LaSbSiO6 in P-31c / r2SCAN / theoretical bandgap: 4.76 eV
RbAu3Se2 in P63/mmc / HSEsol / theoretical bandgap: 1.65 eV
MnGa4O8 in C2/m / r²SCAN+U fit to orders, mean field / mean-field Curie temperature from energy mapping: 94 K
PbMnF6 in R-3 / HSE06 / theoretical direct gap Eg^dir: 4.32 eV / crystal density: 4.57 g/cm³
LiLaGe in P63/mmc / r2SCAN / crystal density: 5.12 g/cm³ / cohesive energy: 3.90 eV per atom / N(EF): 0.11 per eV per atom
Mn4Ni4SnAs3 in I-42m / r2SCAN / magnetic moment per atom: 1.28 Bohr magnetons per atom
Ba2PbTiO6 in Amm2 / r²SCANh / mean atomic volume: 14.4 Å^3/atom
CsMoCl3 in Cmcm / r²SCAN+U+rVV10 / maximum local moment m_max: 2.77 μB / spontaneous magnetization: 0.00 T / FM stabilisation energy against the most favourable competing order: -147 meV per magnetic atom